Computed values

Crystal	Space group	Theory	Bulk modulus B_0 [GPa]	expt.
trigonal Zr-Cu-Ga-Al compound Zr2Cu4GaAl	P-3m1	DFT (r2SCAN)	140	-
tetragonal Fe2SeS	P4mm	r2SCAN+rVV10	31	-
monoclinic HfCr5P3 (hafnium chromium phosphide)	P21/m	DFT (r2SCAN)	121	-
orthorhombic Hf-Pd-Cu compound HfPdCu2	Pmmn	DFT (r2SCAN)	162	-
Lu2S3	R-3c	DFT (r2SCAN)	82	-
pyroxmangite (MnSiO3)	-	r2SCAN+U	99	MnSiO3 (clinopyroxene P21/c): bulk modulus 102 GPa
Hf3TiPd2	P4mm	DFT (r2SCAN)	145	-
NiZnAs	F-43m	DFT (r2SCAN)	115	-
monoclinic La-Y-Sc compound La4Y5Sc2	C2/m	DFT (r2SCAN)	34	-
Rh	Fm-3m	DFT (r2SCAN)	284	bulk modulus 270.4 GPa (298 K, isothermal)
tetragonal TiMo2B2 (titanium molybdenum boride)	P4/mbm	DFT (r2SCAN)	280	-
trigonal CaPt2O6 (calcium platinum oxide)	P-31m	DFT (r2SCAN)	108	-
orthorhombic Li2NiO2 (lithium nickel oxide)	Immm	r2SCAN+U	109	-
Eu2H3Br	P-3m1	DFT (r2SCAN)	42	-
tetragonal Y-Ti-Pt-Ga compound Y2TiPt3Ga4	P-4m2	DFT (r2SCAN)	127	-
BaGeTe2	C2/c	r2SCAN+rVV10	26	-